Simulation summary

compound  symmetry  functional  formation energy from the elements [eV/atom]
NaY2US6  R3  r²SCAN+rVV10  -1.96
K3Pu3GeS8  R-3m  r²SCAN+rVV10  -1.60